Calculations on an Al–Zr defect pair (Al_Hf–Zr_Hf) in monoclinic hafnium dioxide (charge 0, spin 1/2, about C1 symmetry, nucleus: O with 3 Hf at 2.02 to 2.16 Å, 2.93 Å from the atom with the most spin) with r2SCAN on HSE06 geometries (remark: a lower, rearranged state exists; in a test radical the isotropic part was over 25% off the all-electron value) yield an isotropic ¹⁷O HFCC of -5.43 MHz and an electron–nuclear dipolar coupling constant T for ¹⁷O (A∥ = A_iso + 2T) of -5.53 MHz. With PBEsol on HSE06 geometries, we obtain for a N–Na defect pair (N_O–Na_i) in alpha-quartz silicon dioxide in P3221 (charge +1, spin 1/2, about C1 symmetry, nucleus: O with 2 Si at 1.59 to 1.62 Å, 2.74 Å from the atom with the most spin) an isotropic ¹⁷O HFCC of -0.15 MHz, an electron–nuclear dipolar coupling constant T for ¹⁷O (A∥ = A_iso + 2T) of -3.58 MHz, a CQ(¹⁷O) of -4.48 MHz and a site spin magnetisation (Voronoi-cell integration) of 0.020 electrons. Calculations on an As–As defect pair (As_Ge–As_Ge) in rutile germanium oxide in P42/mnm (charge +1, spin 1/2, about C2v symmetry, nucleus: O with 1 As at 1.88 Å and 2 Ge at 1.88 to 1.93 Å, 1.88 Å from the atom with the most spin, mean of 2 alike) with HSE (remark: this charge is never the stable one) yield an isotropic ¹⁷O HFCC of -86.3 MHz, an electron–nuclear dipolar coupling constant T for ¹⁷O (A∥ = A_iso + 2T) of -14.1 MHz, a CQ(¹⁷O) of 8.45 MHz, a nuclear quadrupole coupling asymmetry η of 0.22, a site spin magnetisation (Voronoi-cell integration) of 0.084 electrons and an integrated s spin density inside the atomic PAW sphere of 0.010 electrons. With PBEsol on HSE06 geometries, we obtain for an Os substitutional on Al (Os_Al) in α-aluminium oxide (charge +1, spin 1, about C1 symmetry, nucleus: O with 3 Al at 1.87 to 2.04 Å and 1 Os at 1.94 Å, 1.94 Å from the atom with the most spin) (remark: not fully relaxed) an isotropic ¹⁷O HFCC of -1.21 MHz, an electron–nuclear dipolar coupling constant T for ¹⁷O (A∥ = A_iso + 2T) of 5.94 MHz and a site spin magnetisation (Voronoi-cell integration) of 0.159 electrons.